First-principles data

Within HSE06 on r2SCAN geometries, a Ga atom (bonded to 4 O; 2.81 Å from the defect) at an O vacancy (charge 0; the missing O was bonded to 1 In and 2 Ga; nearest metals In at 1.5 Å, Ga at 1.7 Å, Ga at 2.8 Å, Zn at 3.2 Å and Zn at 3.3 Å) in amorphous mixed oxide of indium, gallium and zinc in the atomic proportions 2:1:1 (remark: such values missed their lab check; a learned potential made the glass; the sign means little, as η is near 1) is found to have a ⁷¹Ga NMR quadrupolar coupling parameter C_Q of -14.3 MHz.
Within ωB97M-V//r2SCAN+rVV10, SiMe3F adsorbed on bare Si(100), with buckled dimers (p(2×2)) (molecular adsorbate, areal density 0.85 nm⁻²) (remark: the same calculation in r2SCAN+rVV10 missed its lab check; at best metastable, as a reacted form is lower in r2SCAN+rVV10) is found to have an adsorption energy E_ads (negative = exothermic) of -0.85 eV.